formula; symmetry; case; lab value; functional; result
GeHf2N4; P2_1/m, no. 11; -; -; HSE06@PBE; calculated band gap 2.76 eV
SnSi4C3Ge2; R3m, no. 160; 8 GPa; -; GFN1-xTB (tight binding); density of states within about 0.2 eV of the Fermi level 0.136 states/eV per atom
Y6InGaN8; C2/m, no. 12; -0.8% axial strain in the [010] direction; -; MACE-MPA-0 (machine-learned potential); "energy relative to the unstrained cell 0.533 meV/atom; uniaxial stress, positive in tension -1.547 GPa"
alumina; R-3, no. 148; -; Al2O3 (α, R-3c): band gap = 8.8 eV (direct); LDA; calculated band gap 5.57 eV
wurtzite cadmium telluride; P6_3mc, no. 186; -; "CdTe (F-43m): shear modulus = 13.9 GPa (polycrystal); CdTe (zincblende, F-43m): Young's modulus = 37 GPa"; PBEsol; "shear modulus (Hill average) 13.80 GPa; Young's modulus (Hill average) 37.31 GPa; elastic constant C11 61.13 GPa; elastic constant C12 35.08 GPa; elastic constant C13 28.22 GPa"
beta-silicon carbide; -; +3% equibiaxial strain in (111), other strain components zero; unstrained SiC (3C, F-43m): hole mass = 0.45 m_e; GFN1-xTB (tight binding); "hole mass (harmonic mean over directions) 0.749 m_e; energy relative to the unstrained cell 31.15 meV/atom; mean in-plane stress, positive in tension 13.83 GPa"
HfVS4; Pc, no. 7; -; -; PET-OMat-S (machine-learned potential); "shear modulus (Hill average) 37.76 GPa; Young's modulus (Hill average) 99.20 GPa; Poisson's ratio (Hill average) 0.314; longitudinal speed of sound in a polycrystal 5.063 km/s; transverse speed of sound in a polycrystal 2.638 km/s; elastic Debye temperature 333.8 K"
In4SbAs3; P-43m, no. 215; +3% equibiaxial strain in (001), other strain components zero; -; PBEsol; lowest optical phonon at the zone centre (negative if imaginary) 49.68 cm⁻¹